Simulation summary

DFT-r2SCAN run on AlRhCoMn in F-43m, #216 finished: absorption of a small sphere in water (400 to 700 nm) = 12 μm²/μm³, absorption of a small sphere in water (700 to 1350 nm) = 4.8 μm²/μm³
DFT-r2SCAN run on Al3Y4 in P6/mmm, #191 finished: nearest neighbours (Y–Y) = 2.82 Å, nearest neighbours (Al–Al) = 2.87 Å
DFT-r2SCAN run on ThCoSb in F-43m finished: elastic constant (C11) = 256 GPa, elastic constant (C12) = 47.2 GPa, elastic constant (C44) = 30.4 GPa
DFT-r2SCAN run on Al3Ir2Y3 in Pnma, #62 finished: states at Fermi level with spin-orbit coupling = 0.74 per eV per atom, cohesive energy with spin-orbit coupling = 5.32 eV/atom
DFT-r2SCAN run on PbFCl-type NdSeF finished: bulk over shear modulus = 1.96, longitudinal sound speed = 4.82 km/s, transverse sound speed = 2.66 km/s, mean sound speed = 2.96 km/s, Debye temperature = 327 K, minimum lattice thermal conductivity = 0.78 W/(m K)
DFT-r2SCAN run on Pb4CmF11 in R3m, #160 finished: electron effective mass = 20.00 electron masses
DFT-r2SCAN run on Pt4RhRu in P4/mmm, #123 finished: elastic constant (C11) = 440 GPa, elastic constant (C12) = 170 GPa, elastic constant (C13) = 215 GPa, elastic constant (C33) = 381 GPa, elastic constant (C44) = 123 GPa, elastic constant (C66) = 101 GPa
DFT-r2SCAN run on Hf4AlN3 in P63/mmc, #194 finished: elastic constant (C11) = 381 GPa, elastic constant (C12) = 122 GPa, elastic constant (C13) = 128 GPa, elastic constant (C33) = 331 GPa, elastic constant (C44) = 158 GPa